crystal & symmetry & theory & result \\
\hline
tetragonal CrAsO4 (chromium(III) arsenate) & I41md & DFT-PBE & theoretical density 5.33 g cm⁻³; energy relative to competing phases 60 meV atom⁻¹; cohesive energy of the solid 4.74 eV per atom; density of states at the Fermi level 0.16 per eV per atom \\
orthorhombic In2CoSc & Cmcm & DFT-r2SCAN & E_form -0.26 eV per atom \\
orthorhombic VTl3Se2S2 & Fmm2 & DFT-HSE06 & calculated smallest direct band-gap energy E_g,dir 2.05 eV \\
rhombohedral Y2GeCl2 & R-3m & DFT-HSE06 & calculated VBM–CBM gap 0.49 eV \\